With r2SCAN+rVV10, we obtain for monoclinic P21/c Hf$_{0.5}$Zr$_{0.5}$O$_2$ co-doped with Al (6.25%) and Ta (6.25%) on the cation sublattice (0 GPa, Hf$_{14}$Zr$_{14}$Al$_2$Ta$_2$O$_{64}$ quasirandom supercell, single configuration) a unit-cell angle β of 98.9 deg and a volume/cation of 34.17 Å³. Calculations on the reaction Al(CH3)3(g) → Al(CH3)2* + CH3* (dissociative adsorption) at the two atoms of one dimer (bare Si and bare Si) on otherwise Cl-covered Si(001)-2×1 (2.36 nm² cell) with HSE06-D3(BJ)//r2SCAN+rVV10 (remark: not checked against measurements) yield a ΔE$_{rxn}$ (separated reactants → product) of -3.04 eV. With transition-state theory on rev-vdW-DF2//r2SCAN+rVV10, we obtain for the reaction aniline → C6H6N* + H* (by C-H scission) on bare Ta(110) (1.23 nm² cell, gas at 10 Pa) (remark: this method missed its lab check on sticking probabilities) a log10(net TOF / s⁻¹) at 150 °C, without competing reactions of 4.4, a log10(net TOF / s⁻¹) at 250 °C, without competing reactions of 4.4, a log10(net TOF / s⁻¹) at 350 °C, without competing reactions of 4.3 and a log10(net TOF / s⁻¹) at 450 °C, without competing reactions of 4.3. With r2SCAN on rescaled RPBE geometries, we obtain for interstitial O in Ni (Fm-3m) (ferromagnetic, under 1 bar of O2, if no compound forms) (remark: the same calculation in RPBE missed its lab check on heats of solution; this functional tends to overestimate metals' moments) a log10 of the oxygen solubility (atoms per host atom) at 100 °C of -13.6, a log10 of the oxygen solubility (atoms per host atom) at 400 °C of -9.6 and a log10 of the oxygen solubility (atoms per host atom) at 800 °C of -7.7. With r2SCAN+rVV10, we obtain for the removal of one surface atom as HfBr4(g) on initially bare m-HfO$_2$($\bar{1}$11) after substitution of 6.9 O/nm² by 2 Br per O removed (in-plane supercell area: 1.31 nm2) (remark: not checked against measurements; a rebuilt layer, which a real surface needn't reach; an upper bound) a removal energy at the easiest site found, with any ligands taken from the surface of 0.47 eV. With DFT (r2SCAN), we obtain for S substituting for Si at the coincidence interface of Si-terminated CoSi2(111) with N-terminated wurtzite AlN(000-1) (substituting for Si 2.1 Å from the interface plane, one solute atom per 1.10 nm², matched at 9:13 surface cells, rotated by 13.9°, AlN strained by 0.7% and 0.7%) (remark: not checked against measurements; an idealized interface, with no sites tried inside the AlN) a segregation energy from substitutional solution in the CoSi$_2$ bulk (negative when the solute is bound) of -0.75 eV. Calculations on an O atom (bonded to H and C) of intact adsorbed acetic acid on bare (110) face of GaAs (at a coverage of 0.74/nm²) with HSE06 ΔSCF on r2SCAN+rVV10 geometries (remark: not checked against measurements; less sure, as electrons probably drifted into a level that the hole pulls down) yield an O 1s binding energy shift relative to O bonded to H and C in gas-phase AcOH of -1.14 eV. Calculations on one H2 molecule in carbon-doped oxide (SiCOH) with one CH3 per Si (amorphous Si$_{22}$C$_{22}$O$_{33}$H$_{66}$ model) (transition state with a closest contact of 2.34 Å between two H atoms, at the bottleneck of one cell, centered 2.02 Å from the nearest atom of the glass before insertion) with r2SCAN+rVV10 (remark: the glass is a bond-switching model) yield a QTAIM charge of the molecule of 0.00 e, a length of the intramolecular bond (r$_{intra}$) of 0.743 Å, a max. atomic displ. (host atoms) of 0.52 Å and a strain energy E$_{strain}$ of the host glass of 0.05 eV. Calculations on the COS/β-Si$_3$N$_4$(0001) adsorption system with site densities of 6.0 per nm² for NH$_2$ and 6.0 per nm² for NH (non-dissociative adsorption, θ = 0.67 nm⁻²) with r2SCAN+rVV10 yield a shortest non-bonded adsorbate S to surface N distance of 3.33 Å, a largest change in S–C bond distance upon adsorption of -0.004 Å and a largest change in C–O bond distance upon adsorption of 0.003 Å. With RPBE//rev-vdW-DF2, we obtain for the surface reaction Ru(CH₃CH(CH₂)CH₃)Cl₃(ads) + H(ads) → RuCl₃(ads) + CH₃CH(CH₃)CH₃(ads) on aluminum-terminated RuAl(100) (remark: a lower minimum lies just before the saddle) an activation energy E$_a$ (reference: reactants adsorbed separately) of 0.31 eV. Calculations on SiMe3Cl adsorbed on hydroxylated wurtzite ZnO(0001), with 5.6 bridging OH per nm² (non-dissociative adsorption, θ = 0.92 nm⁻²) with r2SCAN+rVV10 (remark: the slab has an unscreened polarization field; at best metastable, as a reacted form is lower in r2SCAN+rVV10) yield a length of the shortest O-H···Cl H-bond, measured from the surface H atom to the acceptor of 2.54 Å and a largest change in Si–Cl bond distance upon adsorption of 0.017 Å. Calculations on a zinc–hydrogen defect pair (Zn$_{\mathrm{Ga}}$–H$_{\mathrm{i}}$) in ZnGaInO$_4$ (P2/m) (ordered cations, spin moment of 1 μB in the +1 charge state and 0 μB in the 0 charge state) with hybrid DFT (HSE06) yield a (+/0) defect level above the top of the valence band of 0.15 eV and a (+/0) defect level below the bottom of the conduction band of 2.87 eV. Calculations on t-phase HfO$_2$ (P42/nmc) doped with 3.12% Ta (cation-site basis) and 1.56% N (anion-site basis) (0 GPa, Hf$_{31}$TaO$_{63}$N quasirandom supercell, single configuration) with DFT (LDA) (remark: the same calculation in r2SCAN+rVV10 missed its lab check; the tetragonal cell is distorted, and is tetragonal only on average) yield an energy relative to the polar orthorhombic Pca2_1 phase of 71.3 meV per formula unit. With PBEsol (partly with r2SCAN force constants) + T-matrix and Boltzmann transport, we obtain for oxygen on the carbon site (OC) in 4H-SiC (P6$_3$mc) (4H phase, O displaced from the C h site on relaxation, charge-neutral defect, isotropic average) (remark: the same calculation in r2SCAN missed its lab check; from a small supercell, whose images affect the defect strongly) a lattice thermal conductivity at room temperature for a defect concentration of 1 × 10¹⁷ cm⁻³ of 423 W/m-K, a phononic thermal conductivity at room temperature with 1 × 10¹⁸ defects per cubic centimeter of 402 W/m-K, a phonon contribution to the thermal conductivity at room temperature with 1 × 10¹⁹ defects per cm³ of 309 W/m-K and a lattice thermal conductivity κ$_L$ (300 K, 1e20 defects/cm³) of 158 W/m-K. With r2SCAN+rVV10, we obtain for perovskite SrTiO3 with 4 La for Sr and 4 Al for Ti in 8 formula units (one quasi-random cell, stress-free, space group Cc) (remark: not checked against measurements) an average bond length at the Sr sites of 2.705 Å, a shortest Sr bond length of 2.574 Å, a CN_eff(Sr) of 11.2, a maximum Sr displacement from the ideal position of 0.09 Å, an average bond length at the La sites of 2.648 Å and a shortest La bond length of 2.508 Å. With a mean-field microkinetic model on optB88-vdW//rev-vdW-DF2 (worse than guessing on published processes), we obtain for Ni(PF$_3$)$_4$/SiH$_3$CH$_3$ thermal ALD of NiSi$_2$ (Ni(PF$_3$)$_4$ dosed first) on Si-terminated NiSi$_2$(111) (doses: 10 Pa for 2 s then 100 Pa for 10 s, with 5 s purges) (remark: this model missed its lab check; saturation is unsure, as dense layers rebuild the surface; no growth of NiSi2, with solid C favoured; that may be false, as this functional puts deposition too far uphill) a net Ni loading per cycle at T = 400 °C of 0.00 atoms/nm² and a net Si loading per cycle at T = 400 °C of 0.00 atoms/nm². Calculations on the P21/c monoclinic phase of ZrO$_2$ with Y dopants at 6.25% of cation sites and charge-neutralizing O vacancies at 1.56% of sites (0 GPa, Zr$_{30}$Y$_2$O$_{63}$ quasirandom supercell, single configuration) with DFT (r2SCAN) yield a one third of the trace of the static dielectric tensor at fixed strain of 19.7, an orientationally averaged ε$_∞$ of 4.75, a lowest principal clamped static permittivity ε^S of 16.7, a second-largest principal static permittivity at constant strain of 20.3 and a largest principal static dielectric constant at fixed strain of 22.0. With DD-PBE0 on HSE06 geometries, we obtain for iron on the silicon site (FeSi) in sinoite (Si$_2$N$_2$O) (charge +1, spin 3/2, about C1 symmetry, nucleus: Fe with 1 O at 1.74 Å and 3 N at 1.79 to 1.80 Å, part of the defect and with the most spin) (remark: transition-metal guests' couplings missed their lab check; the ground state is unsure; the orbital term is left out, and may be large) an A$_{iso}$(⁵⁷Fe) of -14.9 MHz and an axial component T of the ⁵⁷Fe hyperfine tensor (A∥ = a$_{iso}$ + 2T) of -1.29 MHz. With r2SCAN on r2SCAN+rVV10 geometries, we obtain for a surface Cu atom (bonded to 9 Cu, and to Si of the adsorbate; level with the adsorbate-free surface's top heavy atom; Cu-Cu 2.49 to 2.58 Å, Cu-adsorbate Si 2.31 Å; one of 2 alike) beside the adsorbed product of the step SiMe3* → SiMe2* + Me* (earlier: SiMe3(NMe2) dissociates at its bond to NMe2) on clean Cu(111) (at a coverage of 1.14/nm²) (remark: the product may have lower forms) a ground-state Bader charge of Cu of -0.17 e, a Bader charge on Cu in the core-hole state, including the charge of the hole of 0.36 e and an initial-state ΔBE(Cu 2p3/2) range across like atoms (max − min) of 0.06 eV. Calculations on an O atom (neighbours Ga at 1.86 Å (which has 4 O), Ga at 1.91 Å (5 O), Ga at 1.98 Å (4 O); 2.23 Å from the defect) at an O vacancy holding one H (charge +1; as H on metal; the missing O was bonded to 3 Ga; nearest metals Ga at 1.8 Å, Ga at 2.0 Å, Ga at 2.3 Å, Zn at 3.2 Å and Ga at 3.3 Å) in amorphous GaZnO_x (Ga/Zn = 2/1) with HSE06 ΔSCF on r2SCAN geometries (remark: not checked against measurements; a learned potential made the glass; without the cell's charged background, about 0.2 eV higher per unit of positive charge) yield an O 1s XPS binding energy shift vs. the mean over O atoms in the defect-free film of 0.64 eV. With r2SCAN + harmonic transition-state theory, we obtain for oxygen vacancy (V_O) close to the interface between amorphous HfO$_2$ and amorphous InGaZnO$_4$ (2.0 Å into the amorphous InGaZnO4 from interface 2, total charge +2, reaction: H in the O vacancy + H on a nearby anion → the vacancy + H2) (remark: one path at one site in one model; an end point may not be fully relaxed; a higher saddle may be missing; only H's modes are counted; no tunnelling; not checked against measurements) a k$_r$,H/k$_r$,D at 125 °C of 1.2 and a k$_r$,H/k$_r$,D at 400 °C of 1.3. With r2SCAN+rVV10//rev-vdW-DF2, we obtain for the surface reaction CH$_3$OH_ads → CH$_3$_ads + OH_ads on Mo(110) with a Br precoverage of 6.2 × 10¹⁴ atoms/cm² (periodic surface cell of 1.12 square nanometres) (remark: the same calculation in rev-vdW-DF2 missed its lab check on clean surfaces' barriers; a structure isn't fully relaxed) an activation energy from the adsorbed reactant of 1.40 eV, a reverse barrier height, E$_b$,rev, from products at infinite separation on the surface of 2.92 eV, an E$_{TS}$ − E(gas-phase reactant) of 0.47 eV and a change in transition-state energy from the clean surface, with both energies relative to the gas of 0.28 eV. With DFT (r2SCAN), we obtain for S on P's site in zinc-blende BP (F-43m) (charge +1) a S off-centering distance d$_{off}$ of 0.00 Å. Calculations on the gas-phase reaction Sn(iPr)(NMe2)3 + H2O → Sn(NMe2)3(OH) + C3H8 with ωB97M-V//PBE0-D3(BJ) (remark: not checked against measurements) yield a heat of reaction at 298 K (ΔH, negative if exothermic) of -44.8 kJ/mol, a Gibbs energy change on reaction at 298 K and 1 bar of -55 kJ/mol, a Gibbs energy change on reaction at 500 K and 1 bar of -63 kJ/mol and a Gibbs energy change on reaction at 700 K and 1 bar of -72 kJ/mol. Calculations on oxygen vacancy (V_O) in amorphous indium gallium zinc oxide with In:Ga:Zn = 3:1:2 (N = 168 atoms, sample 4, E$_F$ − E$_{CBM}$ = 0, with respect to ½O$_2$) with hybrid DFT (HSE06) (remark: a learned potential made the glass; not checked against measurements; corrected for the glass's own relaxation) yield a min. E$_f$ over sites (charge state +2) of 1.25 eV and a min. E$_f$ over sites (charge state 0) of 1.81 eV. With r2SCAN+rVV10//rev-vdW-DF2, we obtain for the (201) surface of IrSi (Pnma) (outer planes as cut: IrSi/Ir/Si/Si at depths of 0.0/0.2/0.6/0.9 Å, axes: 5.6 × 3.3 × 6.3 Å) (remark: not checked against measurements) a surface energy of 2.85 J/m2. With DFT (r2SCAN), we obtain for vanadium on the zirconium site in monoclinic ZrO$_2$ (P2$_1$/c) (defect charge of +1) an atoms-in-molecules (AIM) charge of one zirconium atom 3.8 Å from the defect's center of 2.67 e, an atoms-in-molecules (AIM) charge of one zirconium atom 3.9 Å from the defect's center of 2.66 e and an atoms-in-molecules (AIM) charge of one oxygen atom 4.2 Å from the defect's center of -1.35 e. With scalar-relativistic MP2, we obtain for a single gas-phase pair of neutral Ti and V atoms (lowest electronic state found, relative to the separated-atom limit) (remark: not checked against measurements) an interaction potential at an internuclear distance of 0.6 Å of 529.5 eV, an interaction potential at an internuclear distance of 0.7 Å of 282.6 eV, an interaction potential at an internuclear distance of 0.8 Å of 159.5 eV, an interaction potential at an internuclear distance of 0.9 Å of 94.75 eV and an interaction potential at an internuclear distance of 1 Å of 54.39 eV. With DFT (LDA), we obtain for BaTiO$_3$ perovskite (P4mm film in (001) orientation, strained -1% along both in-plane directions) (remark: not checked against measurements; functionals give different space groups) a strain energy relative to the unstrained cell of 6.0 meV per formula unit and an in-plane stress (σ$_{xx}$ + σ$_{yy}$)/2 (tensile positive) of -1.9 GPa. With rev-vdW-DF2//r2SCAN+rVV10, we obtain for the etch step (*O)3Si(NH2) + HF(g) → (*O)3SiF + NH3(g) (HF replacing NH2) on α-cristobalite SiO2(101) with 4.9 single silanols per nm² (1.63 nm² cell) (remark: not checked against measurements) a pre-reaction adsorption energy (negative = favorable) of -0.81 eV, an E$_{rxn}$ (non-interacting products minus non-interacting reactants) of -0.62 eV, a final-state energy relative to the separated reactants (products still adsorbed) of -0.96 eV and an E$_{des}$ of the gaseous product of 0.34 eV. With RPBE, we obtain for the hcp Ru(0001) / 1 atomic plane of rock-salt TiN(001) / hcp Ru(0001) junction (listed from the bottom up, matched at 16:11:16 surface cells, strained by up to 2.1%, each crystal's close-packed rows turned from the last one's by 4° then 4°) (remark: the same calculation in r2SCAN missed its lab check; an idealized interface; a layer is distorted or partly rebuilt; a lower structure may exist) a work of adhesion W$_{ad}$ of the interface between TiN and the top Ru layer of 1.83 J/m2. With DFT (r2SCAN), we obtain for the Σ13 (320)[001] symmetric tilt grain boundary in rutile TiO2 (remark: from thin grains and few k-points, so it can be tenths of an eV off; the two grains' band edges are offset, which narrows the gap; may depend on the cell's size) a theoretical band gap E$_g$ of 1.75 eV.